Simulation summary

| compound | system | functional | remark | result |
|---|---|---|---|---|
| OH-terminated amorphous HfO2 (6.7 OH nm⁻²) | reaction [C4H9O3P]H* + Hf(NEtMe)4 → [C4H9O3P]Hf(NEtMe)3* + HNEtMe (Hf(NEtMe)4 = tetrakis(ethylmethylamido)hafnium) at a full inhibitor layer of butylphosphonic acid (bound by BuPO3H2 + OH* → PC4H10O3* + H2O; 3.3 per nm²), less one molecule per cell,, 1.19 nm² slab cell, gas phase at 10 Pa | transition-state theory on HSE06-D3(BJ)//r2SCAN+rVV10 | not checked against measurements; an unconfirmed saddle; one patch of a glass that a learned potential made; other bonds change too; the separated products may be too high; with estimated vibrations | log10 of the net turnover frequency in s⁻¹ at 150 °C, neglecting competing reactions 2.1; log10 of the net turnover frequency in s⁻¹ at 250 °C, neglecting competing reactions 1.1; log10 of the net turnover frequency in s⁻¹ at 350 °C, neglecting competing reactions 0.1 |
| one Li atom on a perfect, vacancy-free 1H-WS2 ML sheet (freestanding) | - | rev-vdW-DF2 on r2SCAN+rVV10 geometries | the same calculation in r2SCAN+rVV10 missed its lab check | E_bind at the most favourable binding site, free-atom reference, positive when bound 1.29 eV; transition-state energy relative to the isolated atom, for passage through the sheet 3.45 eV |
| wurtzite AlN with Zn on 12.5% of the cation sites and Ti on 12.5% of the cation sites | stress-free, one quasi-random Al36Zn6Ti6N48 cell | r2SCAN+rVV10 | - | piezoelectrically stiffened longitudinal sound velocity along the c axis 9.44 km s⁻¹ |
| the gas-phase dissociative ionization e⁻ + LaEtCl2 → LaEtCl⁺ + Cl + 2 e⁻ | - | CCSD(T)//ωB97X-D3(BJ) | not checked against measurements | thermochemical threshold at 0 K 10.61 eV |